Relaxed structures from a DFT study of Pt on Zn's site in MgZn7Se8 (F-43m)

They can include metastable forms and reference structures, such as a clean host or a free molecule. Learned potentials proposed many of the starting structures, and made any amorphous part.

A periodic cell (Mg4PtSe32Zn27, charge -1, net moment 1 μB), relaxed in DD-RSH-CAM with forces of up to 0.13 eV/Å left:
64
Lattice="0 11.4043 0 -11.4043 0 0 0 0 11.4043" pbc="T T T"
Zn -2.856 2.852 0.003
Zn -0.007 5.696 0.012
Zn -5.699 11.402 0.013
Se -4.282 1.435 1.434
Se -7.149 4.252 1.411
Se -1.435 4.282 1.432
Se -9.981 7.129 1.412
Se -4.235 7.168 1.419
Se -7.125 9.981 1.418
Se -1.435 9.975 1.444
Se -9.959 1.448 1.457
Zn -8.538 5.709 2.834
Zn -5.699 8.542 2.843
Zn -11.396 8.557 2.847
Zn -2.854 0.005 2.855
Zn -5.692 2.894 2.864
Zn -0.007 2.854 2.861
Zn -2.876 5.708 2.86
Zn -8.547 11.401 2.856
Se -7.147 1.453 4.239
Se -9.95 4.252 4.238
Se -7.094 7.103 4.198
Se -1.441 7.163 4.242
Se -4.245 9.954 4.248
Se -1.444 1.441 4.285
Se -4.328 4.353 4.269
Se -9.969 9.972 4.279
Zn -8.492 8.5 5.644
Mg -5.691 0.009 5.688
Zn -8.556 2.845 5.712
Zn -2.904 2.921 5.663
Mg -11.391 5.713 5.684
Zn -2.856 8.541 5.717
Zn -0.008 11.401 5.69
Pt -5.788 5.679 5.783
Se -9.988 1.406 7.119
Se -4.245 1.467 7.136
Se -1.446 4.266 7.133
Se -4.213 7.146 7.145
Se -9.93 7.155 7.133
Se -7.129 9.935 7.125
Se -1.414 9.988 7.119
Se -7.195 4.182 7.203
Zn -2.853 0.012 8.533
Zn -0.009 2.851 8.531
Zn -2.841 5.732 8.549
Zn -11.387 8.549 8.532
Zn -5.651 8.533 8.528
Zn -8.539 11.382 8.525
Zn -5.714 2.842 8.571
Zn -8.554 5.674 8.558
Se -4.236 4.254 9.949
Se -7.145 7.16 9.937
Se -9.949 9.957 9.947
Se -7.132 1.396 9.986
Se -1.451 1.453 9.95
Se -10 4.267 9.986
Se -1.394 7.138 9.985
Se -4.269 10.001 9.978
Mg -11.394 0.011 11.393
Zn -8.558 2.838 11.393
Mg -5.691 5.713 11.387
Zn -8.546 8.548 11.396
Zn -2.832 8.572 11.386

A periodic cell (Mg4PtSe32Zn27, charge -2), relaxed in DD-RSH-CAM:
64
Lattice="0 11.4043 0 -11.4043 0 0 0 0 11.4043" pbc="T T T"
Zn -8.544 2.835 0.01
Mg -5.712 5.707 0.01
Zn -11.383 5.763 0.023
Zn -8.554 8.474 0.076
Se -7.087 10.078 1.305
Se -4.227 1.418 1.384
Se -1.422 4.285 1.395
Se -4.132 7.138 1.359
Se -9.92 1.407 1.456
Se -7.106 4.192 1.457
Se -9.906 7.007 1.491
Se -1.357 9.932 1.452
Zn -5.418 8.764 2.614
Zn -2.748 0.03 2.804
Zn -11.402 2.84 2.783
Zn -5.603 2.838 2.88
Zn -2.884 5.629 2.906
Zn -11.271 8.51 2.873
Zn -8.558 11.303 2.909
Zn -8.201 5.49 3.269
Se -7.189 7.647 3.75
Se -7.149 1.435 4.236
Se -1.448 7.151 4.228
Se -4.13 10.025 4.237
Se -1.404 1.466 4.257
Se -10.005 4.176 4.27
Se -4.39 4.364 4.313
Se -9.914 9.895 4.376
Pt -6.704 5.99 5.395
Zn -2.922 2.929 5.6
Zn -11.387 11.369 5.615
Zn -8.567 2.809 5.739
Mg -0.018 5.691 5.686
Zn -2.881 8.48 5.744
Mg -5.714 11.364 5.672
Zn -8.197 8.097 5.918
Se -4.384 7.077 7.019
Se -10.009 1.376 7.133
Se -4.248 1.456 7.097
Se -1.484 4.248 7.134
Se -7.187 4.298 7.087
Se -1.42 9.988 7.096
Se -10.012 7.106 7.211
Se -7.111 9.926 7.196
Zn -5.681 2.936 8.443
Zn -2.848 0.009 8.501
Zn -0.011 2.86 8.521
Zn -2.915 5.794 8.454
Zn -5.599 8.511 8.544
Zn 0 8.601 8.541
Zn -8.569 5.64 8.581
Zn -8.547 11.377 8.55
Se -1.449 1.448 9.933
Se -7.116 1.497 9.888
Se -4.244 4.287 9.918
Se -7.148 7.147 9.944
Se -1.402 7.126 9.924
Se -10.01 4.245 10.013
Se -9.92 9.927 9.975
Se -4.227 9.999 9.973
Zn -5.688 0.089 11.299
Mg -11.379 0.006 11.377
Zn -2.847 2.885 11.366
Zn -2.749 8.575 11.359

A periodic cell (Mg4PtSe32Zn27, charge +4), relaxed in DD-RSH-CAM with forces of up to 0.14 eV/Å left:
64
Lattice="0 11.4043 0 -11.4043 0 0 0 0 11.4043" pbc="T T T"
Zn -2.835 2.83 -0.001
Zn -8.573 8.568 -0.001
Zn -2.851 8.554 0.025
Se -4.26 1.422 1.427
Se -9.949 1.455 1.443
Se -7.143 4.26 1.425
Se -1.437 4.268 1.431
Se -9.982 7.144 1.427
Se -7.136 9.967 1.432
Se -1.448 9.956 1.445
Se -4.266 7.139 1.452
Zn -5.81 2.76 2.761
Zn -0.009 2.827 2.829
Zn -8.646 5.593 2.76
Zn -2.796 5.773 2.791
Zn -5.632 8.607 2.792
Zn -0.026 8.553 2.845
Zn -8.576 11.395 2.828
Zn -2.851 11.377 2.845
Se -7.146 1.421 4.244
Se -9.983 4.257 4.245
Se -1.436 1.423 4.257
Se -4.34 4.259 4.33
Se -7.146 7.062 4.328
Se -1.456 7.14 4.259
Se -4.264 9.947 4.259
Se -9.981 9.968 4.257
Zn -8.618 2.785 5.572
Pt -5.625 5.78 5.633
Zn -2.793 8.61 5.627
Zn -11.4 0.005 5.719
Mg -0.005 5.708 5.691
Mg -5.696 11.398 5.691
Zn -2.772 2.761 5.807
Zn -8.643 8.632 5.806
Se -6.989 4.414 6.975
Se -4.252 1.421 7.144
Se -9.95 1.454 7.121
Se -1.432 4.26 7.139
Se -4.323 7.078 7.148
Se -9.983 7.152 7.144
Se -7.143 9.971 7.139
Se -1.434 9.97 7.133
Zn -8.564 0.006 8.558
Zn -11.396 2.838 8.559
Zn -5.582 2.787 8.611
Zn -2.766 5.595 8.64
Zn -8.616 5.821 8.609
Zn -5.807 8.636 8.639
Zn -0.006 8.57 8.572
Zn -2.834 11.398 8.573
Se -7.129 1.454 9.945
Se -1.444 1.456 9.945
Se -9.949 4.276 9.945
Se -9.947 9.959 9.945
Se -4.252 4.258 9.975
Se -1.432 7.144 9.981
Se -7.147 7.152 9.974
Se -4.26 9.972 9.98
Mg -11.403 0 11.4
Zn -5.728 0.005 11.395
Zn -8.566 2.838 11.393
Zn -11.399 5.675 11.394
Mg -5.695 5.709 11.402

A periodic cell (Mg4PtSe32Zn27, charge +2), relaxed in DD-RSH-CAM with forces of up to 0.15 eV/Å left:
64
Lattice="0 11.4043 0 -11.4043 0 0 0 0 11.4043" pbc="T T T"
Zn -8.57 2.833 0.011
Zn -0.022 5.696 0.015
Zn -5.709 11.383 0.015
Se -4.282 1.458 1.442
Se -7.139 4.264 1.42
Se -1.438 4.268 1.439
Se -9.945 7.122 1.442
Se -4.223 7.183 1.378
Se -7.133 9.961 1.445
Se -1.434 9.971 1.431
Se -9.957 1.444 1.466
Zn -2.822 0.028 2.823
Zn -5.76 2.859 2.836
Zn -8.551 5.637 2.833
Zn -2.776 5.824 2.764
Zn -11.374 8.586 2.822
Zn -5.586 8.613 2.778
Zn -8.547 0.009 2.856
Zn -11.396 2.854 2.854
Se -1.397 7.177 4.225
Se -4.23 10.002 4.227
Se -7.146 1.469 4.264
Se -1.446 1.464 4.282
Se -9.939 4.255 4.264
Se -4.286 4.48 4.261
Se -6.933 7.093 4.281
Se -9.937 9.958 4.283
Zn -2.819 8.583 5.596
Mg -5.69 0.013 5.685
Zn -8.615 2.791 5.69
Zn -2.855 2.867 5.749
Mg -11.392 5.714 5.685
Zn -0.018 11.385 5.705
Pt -5.82 5.561 5.772
Zn -8.538 8.546 5.752
Se -4.343 7.055 6.959
Se -10.003 1.4 7.142
Se -4.267 1.467 7.143
Se -1.431 4.265 7.13
Se -9.943 7.139 7.145
Se -1.458 9.947 7.118
Se -7.137 9.971 7.13
Se -7.207 4.222 7.263
Zn -2.856 0.005 8.538
Zn -11.401 8.551 8.54
Zn -5.773 8.553 8.549
Zn -5.678 2.763 8.648
Zn -0.017 2.834 8.56
Zn -2.845 5.628 8.552
Zn -8.567 11.386 8.559
Zn -8.656 5.732 8.659
Se -1.468 1.443 9.949
Se -1.445 7.12 9.933
Se -9.959 9.936 9.95
Se -4.286 9.96 9.931
Se -7.154 1.387 10.01
Se -10.023 4.247 10.016
Se -4.262 4.249 9.952
Se -7.156 7.142 9.953
Mg -11.391 0.012 11.387
Zn -2.849 2.848 11.399
Mg -5.69 5.714 11.39
Zn -8.554 8.556 11.4
Zn -2.818 8.588 11.362

A periodic cell (Mg4PtSe32Zn27, charge +1, net moment 1 μB), relaxed in DD-RSH-CAM with forces of up to 0.18 eV/Å left:
64
Lattice="0 11.4043 0 -11.4043 0 0 0 0 11.4043" pbc="T T T"
Zn -8.555 2.82 -0.001
Zn -0.008 5.714 0.003
Zn -8.553 8.593 0.028
Zn -5.708 11.383 0.002
Se -4.284 1.427 1.444
Se -7.15 4.249 1.417
Se -1.396 4.248 1.392
Se -9.969 7.138 1.429
Se -4.235 7.196 1.389
Se -1.446 9.971 1.441
Se -9.939 1.431 1.467
Se -7.108 9.966 1.481
Zn -2.69 5.847 2.685
Zn -5.695 2.906 2.842
Zn -8.591 5.637 2.809
Zn -11.364 8.607 2.838
Zn -8.513 0.031 2.886
Zn -0.003 2.824 2.85
Zn -5.678 8.497 2.87
Zn -2.861 11.386 2.856
Se -4.129 4.476 4.124
Se -9.973 4.24 4.246
Se -1.394 7.196 4.23
Se -1.449 1.427 4.279
Se -7.123 1.529 4.28
Se -7.072 6.951 4.317
Se -4.266 9.928 4.26
Se -9.918 9.972 4.295
Mg -5.694 0.017 5.689
Zn -8.574 2.888 5.725
Zn -2.846 2.907 5.69
Pt -5.698 5.389 5.696
Mg -11.398 5.712 5.691
Zn -8.527 8.496 5.729
Zn -2.875 8.497 5.673
Zn -0.008 11.383 5.703
Se -9.969 1.412 7.123
Se -4.285 1.53 7.118
Se -1.421 4.248 7.146
Se -4.321 6.95 7.067
Se -7.127 9.934 7.122
Se -1.487 9.966 7.104
Se -9.991 7.178 7.164
Se -7.282 4.414 7.277
Zn -2.892 0.032 8.508
Zn -5.735 8.496 8.521
Zn -0.033 8.593 8.548
Zn -8.543 11.379 8.539
Zn -0.004 2.82 8.551
Zn -5.73 2.888 8.569
Zn -2.813 5.636 8.586
Zn -8.711 5.8 8.706
Se -1.472 1.43 9.934
Se -9.953 9.955 9.948
Se -4.3 9.971 9.912
Se -7.128 1.412 9.964
Se -10.028 4.241 10.024
Se -4.251 4.24 9.968
Se -1.435 7.138 9.963
Se -7.169 7.178 9.987
Mg -11.397 0.013 11.393
Zn -2.855 2.824 11.402
Mg -5.695 5.711 11.393
Zn -2.843 8.607 11.359

A periodic cell (Mg4PtSe32Zn27, charge -2), relaxed in HSE06:
64
Lattice="0 11.4043 0 -11.4043 0 0 0 0 11.4043" pbc="T T T"
Zn -8.539 2.841 0.011
Mg -5.71 5.705 0.013
Zn -11.385 5.758 0.019
Zn -8.554 8.485 0.061
Se -7.087 10.071 1.312
Se -4.227 1.415 1.378
Se -1.416 4.281 1.396
Se -4.132 7.147 1.367
Se -1.378 9.936 1.447
Se -9.917 1.421 1.451
Se -7.108 4.19 1.467
Se -9.925 7.036 1.474
Zn -5.428 8.751 2.631
Zn -2.758 0.03 2.806
Zn -11.401 2.837 2.793
Zn -5.604 2.833 2.872
Zn -2.877 5.633 2.901
Zn -11.294 8.523 2.864
Zn -8.557 11.319 2.899
Zn -8.197 5.483 3.267
Se -7.205 7.642 3.75
Se -7.149 1.44 4.233
Se -1.448 7.154 4.226
Se -4.13 10.016 4.233
Se -1.409 1.458 4.258
Se -9.992 4.175 4.261
Se -4.373 4.347 4.295
Se -9.926 9.909 4.35
Pt -6.71 5.977 5.404
Zn -2.913 2.924 5.604
Zn -11.386 11.369 5.621
Zn -8.573 2.802 5.733
Mg -0.007 5.692 5.686
Zn -2.873 8.484 5.745
Mg -5.712 11.365 5.674
Zn -8.187 8.098 5.923
Se -4.367 7.094 7.037
Se -10.006 1.375 7.136
Se -4.242 1.462 7.102
Se -1.479 4.246 7.139
Se -7.208 4.283 7.1
Se -1.416 9.99 7.101
Se -9.999 7.116 7.212
Se -7.109 9.916 7.195
Zn -2.847 0.011 8.503
Zn -5.684 2.928 8.453
Zn -0.008 2.857 8.524
Zn -2.908 5.787 8.46
Zn 0.001 8.593 8.545
Zn -8.54 11.374 8.544
Zn -8.574 5.647 8.585
Zn -5.601 8.515 8.55
Se -7.118 1.489 9.895
Se -1.453 1.453 9.929
Se -4.239 4.28 9.915
Se -1.404 7.126 9.929
Se -7.147 7.15 9.942
Se -10.007 4.245 10.009
Se -9.918 9.932 9.962
Se -4.228 10.004 9.972
Zn -5.691 0.08 11.305
Mg -11.379 0.006 11.377
Zn -2.845 2.882 11.368
Zn -2.758 8.575 11.356

A periodic cell (Mg4PtSe32Zn27, charge -2), relaxed in DD-RSH-CAM:
64
Lattice="0 11.4043 0 -11.4043 0 0 0 0 11.4043" pbc="T T T"
Zn -8.534 2.835 0.011
Zn -11.381 5.741 0.026
Mg -5.707 5.701 0.011
Zn -8.536 8.477 0.074
Se -7.074 10.077 1.307
Se -4.228 1.416 1.388
Se -1.421 4.275 1.4
Se -4.126 7.13 1.359
Se -9.913 1.404 1.457
Se -7.107 4.198 1.46
Se -9.909 7.012 1.49
Se -1.353 9.929 1.455
Zn -5.398 8.76 2.62
Zn -2.747 0.028 2.809
Zn -11.402 2.83 2.792
Zn -5.602 2.848 2.884
Zn -2.882 5.623 2.911
Zn -11.283 8.501 2.887
Zn -8.541 11.305 2.907
Zn -8.281 5.551 3.187
Se -7.193 7.661 3.732
Se -7.142 1.434 4.239
Se -1.446 7.142 4.238
Se -4.123 10.023 4.249
Se -1.397 1.451 4.267
Se -10.009 4.18 4.263
Se -4.382 4.359 4.323
Se -9.91 9.893 4.376
Pt -6.799 6.006 5.374
Zn -2.913 2.922 5.599
Zn -11.382 11.361 5.639
Zn -8.568 2.814 5.724
Mg -0.018 5.681 5.698
Mg -5.71 11.365 5.677
Zn -2.878 8.474 5.758
Zn -8.268 8.171 5.859
Se -4.374 7.064 7.027
Se -10 1.376 7.135
Se -4.246 1.456 7.099
Se -1.477 4.239 7.144
Se -7.2 4.309 7.074
Se -1.42 9.986 7.107
Se -10.017 7.114 7.208
Se -7.107 9.922 7.189
Zn -5.683 2.95 8.431
Zn -2.848 0.013 8.508
Zn -0.004 2.852 8.529
Zn -2.905 5.789 8.463
Zn -5.598 8.502 8.536
Zn -8.535 11.375 8.548
Zn -8.571 5.654 8.572
Zn 0 8.594 8.554
Se -1.442 1.44 9.942
Se -7.107 1.501 9.883
Se -4.242 4.282 9.921
Se -7.141 7.143 9.946
Se -1.393 7.118 9.938
Se -10.001 4.245 10.01
Se -9.912 9.927 9.979
Se -4.227 9.995 9.972
Zn -5.682 0.091 11.295
Mg -11.37 -0.001 11.384
Zn -2.847 2.876 11.368
Zn -2.747 8.573 11.36

A periodic cell (Mg4PtSe32Zn27, charge -1, atomic moments summing to 0.8 μB), relaxed in r2SCAN:
64
Lattice="0 11.4043 0 -11.4043 0 0 0 0 11.4043" pbc="T T T"
Zn -2.848 2.839 0.02
Zn -8.524 2.856 0.03
Mg -5.682 5.696 0.005
Zn -2.87 8.536 0.012
Mg -11.394 11.403 0.001
Se -4.274 1.427 1.443
Se -1.404 4.268 1.425
Se -9.986 7.139 1.396
Se -1.464 9.949 1.449
Se -7.123 10.012 1.399
Se -9.935 1.461 1.463
Se -7.138 4.256 1.487
Se -4.239 7.155 1.482
Zn -11.387 8.574 2.845
Zn -5.728 8.567 2.844
Zn -8.527 0.023 2.863
Zn -11.381 2.856 2.871
Zn -5.654 2.896 2.915
Zn -8.554 5.739 2.863
Zn -2.83 5.682 2.873
Zn -2.861 11.387 2.871
Se -7.188 7.231 4.223
Se -1.429 7.172 4.238
Se -1.412 1.417 4.27
Se -7.141 1.479 4.263
Se -9.92 4.244 4.253
Se -4.196 4.294 4.309
Se -4.241 9.93 4.253
Se -9.994 10.026 4.27
Pt -5.812 5.693 5.625
Mg -5.687 0.002 5.71
Zn -0.02 0.009 5.722
Zn -2.822 2.861 5.699
Mg -11.388 5.704 5.703
Zn -2.856 8.517 5.723
Zn -8.579 8.57 5.682
Zn -8.532 2.865 5.754
Se -9.971 1.406 7.141
Se -4.272 7.061 7.066
Se -1.425 9.971 7.134
Se -4.235 1.475 7.162
Se -7.154 4.249 7.192
Se -1.417 4.231 7.173
Se -9.927 7.156 7.165
Se -7.142 9.929 7.154
Zn -2.857 5.693 8.52
Zn -11.392 8.535 8.544
Zn -5.669 8.486 8.504
Zn -2.87 11.396 8.543
Zn -11.383 2.828 8.578
Zn -5.728 2.862 8.555
Zn -8.551 5.662 8.568
Zn -8.527 11.381 8.553
Se -1.464 1.442 9.948
Se -4.226 4.231 9.949
Se -7.144 7.148 9.94
Se -9.941 9.941 9.94
Se -7.124 1.419 9.99
Se -9.98 4.265 10.012
Se -1.436 7.129 9.966
Se -4.279 9.959 9.964
Zn -5.687 0.01 11.39
Zn -0.022 5.702 11.393
Zn -8.529 8.553 11.389
